Simulation summary

Task: estimate the r²SCAN result for the Cl(C)–H(i) center in 4H-SiC (on the quasi-cubic site of C, net spin 1 μB at charge +1 and 0 μB at charge 0, in a metastable form at charge 0) (remark: depends on the cell's size; such barriers missed their lab check, and real ones can be far lower).
Answer: classical capture barrier from the configuration-coordinate curves (electron capture at charge +1) 0.00 eV and Marcus capture barrier (electron capture at charge +1) 0.00 eV

Task: estimate the HSE result for Ru on Al's site in GaAlSb2 (space group P-4m2) (an ordered alloy) (remark: spin-orbit coupling matters here, and is left out; less sure for a partly filled d or f shell).
Answer: transition level above valence band (+1/0) 0.43 eV, transition level below conduction band (+1/0) 0.67 eV, transition level above valence band (0/-1) 0.75 eV and transition level below conduction band (0/-1) 0.34 eV

Q: What does HSE give for a Li(Zn) center in cubic MgZn7Se8 (space group #216) (an ordered alloy, on the 4b site with 4 Se neighbours at a mean 2.47 Å, with the pure elements as reservoirs) (remark: not checked against measurements)?
A: The formation energy with Fermi level in mid gap is -0.23 eV, the most stable charge with Fermi level in mid gap is -1 e and the formation energy with Fermi level at valence band top (charge -1) is 1.02 eV.

Task: estimate the r²SCAN result for V_Si on the Si-terminated (101) surface of ThSi2-type LaSi2 (top atoms shifted to the lowest form found in the cut's own cell) (remark: not checked against measurements; a lower path may exist; this form of the face wouldn't be stable in equilibrium).
Answer: Vineyard attempt frequency (across [010]) 3.9 THz and magnitude of the saddle's imaginary frequency (across [010]) 2.4 THz

Q: What does ωB97X-D3(BJ) give for the gas-phase protolysis SiH(N(CH3)2)3 + N2H4 → SiH(N(CH3)2)2(NHNH2) + HN(CH3)2?
A: The Si-N distance (reacting bond in the first reactant) is 1.72 Å, the Si-N Mayer bond order (reacting bond in the first reactant) is 1.14, the Hirshfeld charge on the Si in the first reactant is 0.41 e, the H-N distance (reacting bond in the second reactant) is 1.02 Å and the H-N Mayer bond order (reacting bond in the second reactant) is 0.99.

Q: What does r²SCAN on r²SCAN+rVV10 geometries give for a free-standing (0001) film of 7 cation layers cut from wurtzite (P63mc) AlN (2×2 cell, with 3 × (OH⁻ added on the positive face and H⁺ added on the negative face), doped with 1 Sc for Al per 33 Å² cell, dopants in the outermost cation layer at the polarization's negative face) (remark: not checked against measurements; sensitive to the arrangement of H)?
A: The change on doping in the vacuum-level step (polarization's positive face minus polarization's negative face) is -0.11 eV.

Task: estimate the r²SCAN+rVV10//rev-vdW-DF2 result for AlH3(N(CH3)3) adsorbed on Al-terminated Al3Ti(110) precovered with 6.4 I per nm² (1.4 nm² cell) (remark: the same calculation in rev-vdW-DF2 missed its lab check on clean surfaces; an adsorbed state may be short-lived; the layer has a lower arrangement that the search missed).
Answer: adsorption energy (negative if bound) -1.35 eV

Task: estimate the optB88-vdW//rev-vdW-DF2 result for the reaction CH2CH(CH2)NC(CH2)NC(CH2)CH2* → CH2C(CH2)NC(CH2)N* + CH2CHCH2* on Ni/Si-terminated NiSi(010) (axes b < a < c) (remark: the same calculation in rev-vdW-DF2 missed its lab check).
Answer: activation barrier from the adsorbed reactant 0.92 eV

Q: What does LAK on r²SCAN geometries give for a Zn atom (neighbours O at 1.91, 1.93 and 2.00 Å; H at 1.75 Å; nearest metal Zn at 2.82 Å; 1.75 Å from the defect) at an O vacancy holding one H (charge -1; as H on metal; the missing O was bonded to 1 In and 3 Zn; nearest metals Zn at 1.7 Å, Zn at 1.9 Å, Zn at 2.0 Å, In at 2.4 Å and Zn at 3.6 Å) in a-In–Ga–Zn–O with cation ratio In:Ga:Zn = 1:1:4 (remark: such values missed their lab check; a learned potential made the glass; it may ionize in a larger cell; metals trap two of the electrons, and in HSE06 such forms are almost never as stable as charge +1; includes a lasting rearrangement of the glass)?
A: The quadrupole coupling C_Q of ⁶⁷Zn is -25.9 MHz and the field-gradient asymmetry η is 0.66.

Task: estimate the HSE result for the O(Se)–V(W) center in 2H-WSe2 (2H polytype, at the measured lattice, charge -2, C1 but nearly Cs symmetry, local vibrational mode: the 3rd highest of 3) (remark: the ground state's spin is unsure; may lie within the host's longitudinal optical band).
Answer: harmonic wavenumber (72-site cell, one k-point) 321 cm-1

Q: What does DD-r²SCAN give for the V(O)–V(Zr) center in HfZrO4 (space group #7) (on the O site with 2 Hf + 2 Zr neighbours at a mean 2.19 Å, net spin 0 μB at charge +2 and 1 μB at charge +1, in a metastable form at charge +1) (remark: a lower electronic state was found; one vibration describes it poorly; the carrier changes its orbital on the way; the host also self-traps holes; such barriers missed their lab check, and real ones can be far lower)?
A: The classical capture barrier from the configuration-coordinate curves (hole capture at charge +1) is 0.51 eV and the Marcus capture barrier (hole capture at charge +1) is 0.24 eV.

Q: What does ωB97M-V/SMD//B3LYP-D4 give for the second transition state in the aqueous cleavage of the Si-H bond of SiH(SiH3)(OH)-H (a cluster model of silicon) by water (3 further explicit waters, in pure water, associative path; at this point: Si-H breaks and H transfer)?
A: The Si-H Wiberg bond order (bond to the leaving group) is 0.35, the intrinsic atomic orbital charge on the central Si is 1.11 e and the intrinsic atomic orbital charge on the leaving H is -0.29 e.

Task: estimate the harmonic transition-state theory on optB88-vdW//rev-vdW-DF2 result for the reaction Ru(CH2CHCHCH2)(PhEt)* → Ru(CH2CHCCH2)(PhEt)* + H* on Ru(10-15) precovered with 1.2 PhEt per nm² (1.69 nm² cell, PhEt: ethylbenzene) (remark: the same calculation in rev-vdW-DF2 missed its lab check on clean surfaces' barriers; an adsorbate's ring lies on the surface, and has nearly left its metal; may be too fast, as any rise to the separated fragments isn't counted).
Answer: log10 of the forward rate constant in s⁻¹ (200 °C) 6.3, log10 of the forward rate constant in s⁻¹ (300 °C) 7.6 and log10 of the forward rate constant in s⁻¹ (400 °C) 8.5

Task: estimate the RPBE-D3//r²SCAN+rVV10 result for WF6 on α-quartz SiO2(10-10) bearing 7.6 vicinal silanols per nm² (coverage 0.76 per nm², intact) (remark: the same calculation in r2SCAN+rVV10 missed its lab check).
Answer: adsorption energy (negative if bound) -0.29 eV

Q: What does HSE06 on r²SCAN geometries give for the recoil ejection of HfCl2 from the surface of amorphous HfO2 (6.7 OH per nm²) after substitution of Cl for OH at 3.3 per nm² (kick along the outward normal to the group HfCl2 as a whole with ligands that it shared with its neighbours, which has 5 Hf-O and 2 Cl-Hf bonds to the surface and whose Hf lies 3.39 Å below the highest atom, 1.19 nm² cell at 0 K) (remark: not checked against measurements; a learned potential made the glass)?
A: The frozen-atom removal energy (to take neutral HfCl2 far away with every atom frozen) is 20.40 eV.

Q: What does HSE06 on r²SCAN geometries give for a Ga atom (bonded to 4 O; 2.33 Å from the defect) at interstitial H (charge +1; as a hydroxyl; nearest metals Ga at 2.3 Å, Ga at 2.7 Å, In at 2.7 Å, Ga at 2.8 Å and Ga at 2.9 Å) in amorphous In-Ga oxide (In:Ga = 1:2) (remark: such values missed their lab check; a learned potential made the glass; includes a lasting rearrangement of the glass)?
A: The quadrupole coupling C_Q of ⁷¹Ga is 18.5 MHz.

Task: estimate the r²SCAN on HSE06 geometries result for a substitutional Tc impurity at the Ga site in IGZO (InGaZnO4) (space group P2/m) (Ga and Zn ordered in rows, charge 0, spin 2, about Cs symmetry, nucleus: In with 6 O at 2.15 to 2.29 Å, 3.77 Å from the atom with the most spin) (remark: the isotropic part lacks core polarization).
Answer: isotropic ¹¹⁵In hyperfine coupling a 14.0 MHz and axial ¹¹⁵In hyperfine coupling b (A∥ = a + 2b) 0.78 MHz

Q: What does r²SCAN with half a core hole give for an O atom (neighbours Ga at 1.81 Å (which has 4 O), Zn at 1.91 Å (4 O), Zn at 1.91 Å (4 O)) in amorphous Ga-Zn oxide (Ga:Zn = 1:1) (defect-free, quenched sample 6, 1 eV broadening, energy scale calibrated to ZnO's measured peak) (remark: not checked against measurements; a learned potential made the glass)?
A: The peak cross-section of the O K-edge absorption (1st of 4 peaks) is 1.05 Mb, the peak cross-section of the O K-edge absorption (2nd of 4 peaks) is 1.00 Mb, the peak cross-section of the O K-edge absorption (3rd of 4 peaks) is 0.82 Mb and the peak cross-section of the O K-edge absorption (4th of 4 peaks) is 0.63 Mb.

Q: What does ωB97X-D3(BJ) give for the gas-phase ligand exchange Cu(acac)2 + Al(C2H5)3 → Cu(C2H5)(acac) + Al(C2H5)2(acac) (acac: acetylacetonate)?
A: The transition-state entropy at 298 K and 1 bar (relative to the separated reactants, doublet path, step 1 of 2) is -223.8 J/(mol K) and the zero-point contribution to the transition-state enthalpy (relative to the separated reactants, doublet path, step 1 of 2) is 8.0 kJ/mol.

Task: estimate the GGA-PBEsol result for diffusion of Li through the fcc Rh lattice (remark: the same calculation in r2SCAN missed its lab check).
Answer: activation energy including any defect formation 3.78 eV

Q: What does ωB97X-D3(BJ) give for gaseous IrCpCl2(CO)?
A: The dipole moment is 7.89 D.

Q: What does DD-r²SCAN give for a N(O) center in zircon (ZrSiO4) (net spin 1 μB at charge +4 and 2 μB at charge +3) (remark: it has rearranged away from the named sites; the same atoms are lower as another defect; one charge is never the lowest (negative U); from an extrapolated curve; such values missed their lab check)?
A: The relaxation energy (charge +4, from the geometry of charge +3) is 4.40 eV.

Task: estimate the rev-vdW-DF2 result for CH2C(C)CH2* → CH2CC* + CH2* on Al-terminated NiAl(100) (remark: not checked against measurements).
Answer: reaction energy (each species adsorbed separately) 0.16 eV

Task: estimate the rev-vdW-DF2 with HSE06 band edges result for a Sc(Al) center in monoclinic YAl3N4 (space group #8) (an ordered alloy, on the 2a site with 4 N neighbours at a mean 1.95 Å, with the pure elements as reservoirs) (remark: not checked against measurements).
Answer: formation energy with Fermi level in mid gap -0.84 eV and most stable charge with Fermi level in mid gap 0.00 e

Task: estimate the r²SCAN+rVV10 result for atomic nitrogen on the bare InAs(110) surface (coverage 0.64 per nm²) (remark: a bond of the surface opens).
Answer: net Bader charge on the adsorbate -1.40 e, vacuum level shift on adsorption -0.02 eV and magnitude of the adsorbate's Hirshfeld spin moment 0.28 μB

Q: What does r²SCAN give for near-interfacial V_O in an amorphous La2O3/SiO2 bilayer, both layers amorphous (6.0 Å into the amorphous SiO2 from interface 1, at a site bonded to 2 Si) (remark: one site in one model; the same calculation in HSE06 missed its lab check)?
A: The effective correlation energy U (charge +1) is -0.52 eV, the effective correlation energy U (charge 0) is 5.98 eV and the effective correlation energy U (charge -1) is -1.71 eV.

Q: What does RPBE//rev-vdW-DF2 give for the reaction Ir(CH2CHCHCH2)(Cp)* → Ir(cyclo[CCHCHCHCH])(CH2CHCHCH2)* + H* on Ir(211) precovered with 7.7 NH per nm² (1.82 nm² cell)?
A: The energy of the transition state less that on the clean surface, both relative to the gas is 3.64 eV.

Task: estimate the r²SCAN+rVV10 result for wurtzite GaN with Mg on 25% of the cation sites and W on 8.33% of the cation sites (stress-free, one quasi-random Ga32Mg12W4N48 cell, lowest unconstrained path found for polarization reversal in 48 formula units).
Answer: volume per cation site (at the transition state) 24.30 Å³, c/a ratio (at the transition state) 1.607 and theoretical band gap (at the transition state) 0.53 eV

Q: What does HSE06 ΔSCF give for a Si atom (bonded to 4 O at 1.60 to 1.65 Å; 3.1 Å from the defect's centre; 1.7 Å into the amorphous SiO2 from the interface) at interstitial H (charge -1; 1.1 Å into the orthorhombic HfO2 from the interface) in a stack of orthorhombic HfO2(100) film on an amorphous SiO2 substrate (remark: atoms' shifts narrowly missed their lab check; one small model of the interface; the frozen core made Si's shifts 12% too large in test molecules)?
A: The core-level Si 2p binding-energy shift (relative to the mean line inside the amorphous SiO2 without the defect) is -1.09 eV.

Task: estimate the LAK with a full core hole on r²SCAN geometries result for the mean spectrum of 8 random O atoms in a-In–Ga–Zn–O with cation ratio In:Ga:Zn = 1:4:1 (defect-free, quenched sample 2, 1 eV broadening, energy scale calibrated to ZnO's measured peak) (remark: such values missed their lab check; a learned potential made the glass).
Answer: onset of the O K-edge absorption (where the cross-section reaches 0.25 Mb) 532.57 eV, centroid of the O K-edge absorption (over 528 to 548 eV) 538.88 eV and peak energy of the O K-edge absorption (the only peak) 535.0 eV

Task: estimate the LAK on r²SCAN geometries result for an O atom (bonded to 4 Zn; 3.37 Å from the defect) at an O vacancy with one H 2.7 Å away (charge -1; as H on metal; the missing O was bonded to 1 In, 1 Ga and 1 Zn; the metals nearest to the vacant site are Zn at 1.8 Å, In at 1.8 Å, In at 2.8 Å, In at 2.9 Å and Ga at 3.1 Å) in a-In–Ga–Zn–O with cation ratio In:Ga:Zn = 4:2:3 (remark: such values missed their lab check; a learned potential made the glass; metals trap two of the electrons, and in HSE06 such forms are almost never as stable as charge +1).
Answer: quadrupole coupling C_Q of ¹⁷O -2.95 MHz

Task: estimate the r²SCAN result for an In atom (neighbours O at 2.13, 2.17, 2.27 and 2.34 Å; H at 1.84 and 1.87 Å; nearest metal In at 2.96 Å; 1.81 Å from the defect) at an O vacancy holding two H (charge 0; as two H on metals; the missing O was bonded to 2 In and 1 Ga; nearest metals In at 1.8 Å, In at 2.1 Å, Ga at 2.9 Å, In at 3.2 Å and In at 3.5 Å) in amorphous In-Ga-Zn oxide (In:Ga:Zn = 10:1:1) (remark: such values missed their lab check, which had only other elements; a learned potential made the glass).
Answer: quadrupole coupling C_Q of ¹¹⁵In -234 MHz and field-gradient asymmetry η 0.23